Simulation summary

| crystal | symmetry | case | method | remark | result |
|---|---|---|---|---|---|
| Pd2Al3 | #164 | - | RPBE | not checked against measurements | Schottky defect formation energy per formula unit (defects far apart) 6.87 eV; antisite pair formation energy (defects far apart) 2.62 eV; Pd Frenkel pair formation energy (defects far apart) 1.41 eV; Al Frenkel pair formation energy (defects far apart) 2.22 eV |
| lutetium monosilicide (LuSi) | #63 | - | r²SCAN | not checked against measurements | Schottky defect formation energy per formula unit (defects far apart) 4.22 eV; antisite pair formation energy (defects far apart) 7.46 eV; Lu Frenkel pair formation energy (defects far apart) 8.88 eV; Si Frenkel pair formation energy (defects far apart) 5.62 eV |
| Al2La | #227 | - | r²SCAN | not checked against measurements | Schottky defect formation energy per formula unit (defects far apart) 4.13 eV; antisite pair formation energy (defects far apart) 3.82 eV; Al Frenkel pair formation energy (defects far apart) 4.24 eV; La Frenkel pair formation energy (defects far apart) 7.38 eV |
| Ru2Si | #62 | - | r²SCAN | not checked against measurements | Schottky defect formation energy per formula unit (defects far apart) 5.77 eV; antisite pair formation energy (defects far apart) 2.12 eV; Ru Frenkel pair formation energy (defects far apart) 5.75 eV; Si Frenkel pair formation energy (defects far apart) 5.77 eV |
| titanium trialuminide (Al3Ti) | #139 | TiAl3 prototype, Pearson symbol tI8 | PBEsol | not checked against measurements | Schottky defect formation energy per formula unit (defects far apart) 8.57 eV; antisite pair formation energy (defects far apart) 2.54 eV; Al Frenkel pair formation energy (defects far apart) 4.70 eV; Ti Frenkel pair formation energy (defects far apart) 6.07 eV |
| Al6Re | #63 | - | RPBE | not checked against measurements | Schottky defect formation energy per formula unit (defects far apart) 7.55 eV; antisite pair formation energy (defects far apart) 3.00 eV; Al Frenkel pair formation energy (defects far apart) 2.47 eV; Re Frenkel pair formation energy (defects far apart) 3.83 eV |
| RuAl | Pm-3m | - | RPBE | not checked against measurements; uses lower magnetic states in which it wasn't relaxed | Schottky defect formation energy per formula unit (defects far apart) 4.51 eV; antisite pair formation energy (defects far apart) 2.11 eV; Ru Frenkel pair formation energy (defects far apart) 6.40 eV; Al Frenkel pair formation energy (defects far apart) 8.29 eV |
| dizirconium silicide (Zr2Si) | #140 | - | PBEsol | not checked against measurements | Schottky defect formation energy per formula unit (defects far apart) 10.20 eV; antisite pair formation energy (defects far apart) 5.49 eV; Zr Frenkel pair formation energy (defects far apart) 9.75 eV; Si Frenkel pair formation energy (defects far apart) 6.33 eV |
| rhodium aluminide (RhAl) | #221 | - | RPBE | not checked against measurements | Schottky defect formation energy per formula unit (defects far apart) 1.52 eV; antisite pair formation energy (defects far apart) 5.09 eV; Rh Frenkel pair formation energy (defects far apart) 7.39 eV; Al Frenkel pair formation energy (defects far apart) 7.85 eV |
| RuSi | Pm-3m | - | PBEsol | not checked against measurements | Schottky defect formation energy per formula unit (defects far apart) 1.68 eV; antisite pair formation energy (defects far apart) 7.25 eV; Ru Frenkel pair formation energy (defects far apart) 8.96 eV; Si Frenkel pair formation energy (defects far apart) 7.24 eV |
| ditantalum silicide (Ta2Si) | #140 | - | PBEsol | not checked against measurements | Schottky defect formation energy per formula unit (defects far apart) 8.12 eV; antisite pair formation energy (defects far apart) 5.80 eV; Ta Frenkel pair formation energy (defects far apart) 10.57 eV; Si Frenkel pair formation energy (defects far apart) 7.65 eV |
| scandium trialuminide (Al3Sc) | #221 | - | RPBE | not checked against measurements | Schottky defect formation energy per formula unit (defects far apart) 4.32 eV; antisite pair formation energy (defects far apart) 3.06 eV; Al Frenkel pair formation energy (defects far apart) 3.91 eV; Sc Frenkel pair formation energy (defects far apart) 5.06 eV |
| hafnium monosilicide (HfSi) | #62 | - | r²SCAN | not checked against measurements | Schottky defect formation energy per formula unit (defects far apart) 4.52 eV; antisite pair formation energy (defects far apart) 8.69 eV; Hf Frenkel pair formation energy (defects far apart) 11.70 eV; Si Frenkel pair formation energy (defects far apart) 7.12 eV |
| dinickel silicide (Ni2Si) | #62 | - | RPBE | not checked against measurements | Schottky defect formation energy per formula unit (defects far apart) 2.46 eV; antisite pair formation energy (defects far apart) 3.05 eV; Ni Frenkel pair formation energy (defects far apart) 3.80 eV; Si Frenkel pair formation energy (defects far apart) 5.11 eV |
| lanthanum disilicide (LaSi2) | #141 | - | r²SCAN | not checked against measurements | Schottky defect formation energy per formula unit (defects far apart) 2.26 eV; antisite pair formation energy (defects far apart) 7.36 eV; La Frenkel pair formation energy (defects far apart) 8.75 eV; Si Frenkel pair formation energy (defects far apart) 3.32 eV |
| TiSi2 | Cmcm | - | RPBE | not checked against measurements | Schottky defect formation energy per formula unit (defects far apart) 2.43 eV; antisite pair formation energy (defects far apart) 4.43 eV; Ti Frenkel pair formation energy (defects far apart) 6.11 eV; Si Frenkel pair formation energy (defects far apart) 4.84 eV |
| Re2Al | I4/mmm | - | RPBE | not checked against measurements | Schottky defect formation energy per formula unit (defects far apart) 7.48 eV; antisite pair formation energy (defects far apart) 2.65 eV; Re Frenkel pair formation energy (defects far apart) 10.07 eV; Al Frenkel pair formation energy (defects far apart) 9.67 eV |
| zirconium trialuminide (Al3Zr) | #221 | - | RPBE | not checked against measurements | Schottky defect formation energy per formula unit (defects far apart) 2.21 eV; antisite pair formation energy (defects far apart) 2.22 eV; Al Frenkel pair formation energy (defects far apart) 3.75 eV; Zr Frenkel pair formation energy (defects far apart) 3.73 eV |
| vanadium disilicide (VSi2) | #180 | - | RPBE | not checked against measurements | Schottky defect formation energy per formula unit (defects far apart) 5.76 eV; antisite pair formation energy (defects far apart) 5.12 eV; V Frenkel pair formation energy (defects far apart) 7.25 eV; Si Frenkel pair formation energy (defects far apart) 6.26 eV |
| nickel monosilicide (NiSi) | #62 | - | PBEsol | not checked against measurements | Schottky defect formation energy per formula unit (defects far apart) 2.89 eV; antisite pair formation energy (defects far apart) 4.12 eV; Ni Frenkel pair formation energy (defects far apart) 2.63 eV; Si Frenkel pair formation energy (defects far apart) 5.19 eV |
| pentamolybdenum trisilicide (Mo5Si3) | #140 | - | r²SCAN | not checked against measurements | Schottky defect formation energy per formula unit (defects far apart) 10.17 eV; antisite pair formation energy (defects far apart) 2.83 eV; Mo Frenkel pair formation energy (defects far apart) 7.28 eV; Si Frenkel pair formation energy (defects far apart) 6.47 eV |
| lithium aluminide (LiAl) | #227 | - | PBEsol | not checked against measurements | Schottky defect formation energy per formula unit (defects far apart) 0.40 eV; antisite pair formation energy (defects far apart) 0.69 eV; Li Frenkel pair formation energy (defects far apart) 1.90 eV; Al Frenkel pair formation energy (defects far apart) 3.08 eV |
| Al2Lu | Fd-3m | - | r²SCAN | not checked against measurements | Schottky defect formation energy per formula unit (defects far apart) 5.31 eV; antisite pair formation energy (defects far apart) 3.42 eV; Al Frenkel pair formation energy (defects far apart) 5.82 eV; Lu Frenkel pair formation energy (defects far apart) 8.27 eV |
| Ru2Al3 | I4/mmm | - | PBEsol | not checked against measurements; uses lower magnetic states in which it wasn't relaxed | Schottky defect formation energy per formula unit (defects far apart) 10.76 eV; antisite pair formation energy (defects far apart) 3.68 eV; Ru Frenkel pair formation energy (defects far apart) 8.15 eV; Al Frenkel pair formation energy (defects far apart) 7.37 eV |